DFT results

A Mn dopant on a Rh site (Mn_Rh) in L12 VRh3 (sublattice concentration 1/24) was studied in DFT (r2SCAN), where its density of electronic states g(E) within roughly 0.4 eV on either side of the Fermi level equals 0.707 states/eV per atom, its near-EF spin polarization equals -8.17 %, its total spin moment ms of the cell equals 2.036 μ_B and its largest local spin magnetic moment μ_spin equals 3.462 μ_B.
Within DFT (r2SCAN), La3CuO6 (space group No. 10) is found to have an average volume per atom of 15 A^3/atom.